formula, symmetry, method, permittivity at 633 nm (ε1), permittivity at 633 nm (ε2)
VNiRuIr, No. 47, r2SCAN, -11, 57
Ba2Pd6InSn, C2/m, r2SCAN, 2.4, 19
AgSb₅, No. 65, r²SCAN+rVV10, -30, 25
Ca₂Zn₂In, No. 71, r2SCAN, -15, 14